First-principles data

FeCoPd2 (I4/mmm, #139), (1 0 0) surface, film thickness 7.5 Å / DFT-LDA / work function Φ 4.84 eV
SrYAu2Zn2 (P-3m1, #164), (11-20) surface, film thickness 6.8 Å / GGA-PBEsol / work function Φ 3.38 eV
Cd2SSe (P-1), neutral S vacancy (site 1 of 2), 36-atom cell, from the pure elements / HSE (remark: doubtful: it includes the strain energy of another functional's geometry) / E_form 2.42 eV
Rh2ZnSn4 (R-3m, #166) / GGA-PBEsol / DOS within ~0.2 eV of E_F 0.412 states/eV per atom
BaY2Ag3 (P4/mmm, #123) / PET-OMat-S (machine-learned potential) / elastic stiffness c44 17.54 GPa / Voigt-Reuss-Hill Poisson ratio ν_VRH 0.312 / polycrystalline longitudinal elastic wave velocity v_l 3.294 km s⁻¹ / shear sound speed (polycrystalline) 1.722 km s⁻¹ / Θ_D (elastic) 190.7 K
NaAuTe (P63/mmc), Zn substituting for Au, 1 in 8 / GGA-PBEsol (remark: doubtful) / ΔE_sub 0.43 eV
Sc8Te3S (I4mm, #107) / GGA-PBEsol / heat of formation -0.82 eV per atom
La2Au2Al (P4/mbm), neutral Au vacancy, 30-atom cell / HSE / DOS within ~0.4 eV of E_F 0.625 states/eV per atom